Formula  Functional  Remark  Result
MoSTe/PdSe2 bilayer  HSE06 with r2SCAN's spin-orbit shift  -  calculated band gap of PdSe2 2.25 eV; calculated band gap of MoSTe 1.49 eV
MgSe(100) with a MgO(100) overlayer  r2SCAN+rVV10  -  ideal work of separation 0.457 J m-2; shortest nearest-neighbour distance across the interface 2.05 angstrom; interface dipole -0.679 eV
MgGeN2(100) deposited on ScAlN2(010) [wurtzite (10-10)]  r2SCAN+rVV10 with HSE06 band edges  -  valence-band offset (MgGeN2 minus ScAlN2) 0.113 eV; conduction-band offset (MgGeN2 minus ScAlN2) 0.0686 eV
cubic ZnS(110) deposited on CuAlSe2(110)  r2SCAN+rVV10 with HSE06 band edges  -  valence-band offset (ZnS minus CuAlSe2) -1.03 eV; conduction-band offset (ZnS minus CuAlSe2) 0.0686 eV
Co2Si on BeTe(110)  DFT (r2SCAN)  -  interfacial energy 1.73 J m-2
In0.3125Ga0.6875As0.3125Sb0.6875/InAlAs (In content 25%), (001) orientation, at the in-plane lattice constant of InP  HSE06 + SOC  -  valence-band offset (In0.3125Ga0.6875As0.3125Sb0.6875 minus In0.25Al0.75As) 1.05 eV; calculated band gap of In0.25Al0.75As 1.75 eV
SnSe(100) (Pnma) with a NbAu2(10-10) overlayer  r2SCAN+rVV10  this method failed a lab check: work of separation  ideal work of separation 2.24 J m-2
AlSb(111)B with a Zr(0001) overlayer, lattice match 2  r2SCAN+rVV10  this method failed a lab check: work of separation  ideal work of separation 3.01 J m-2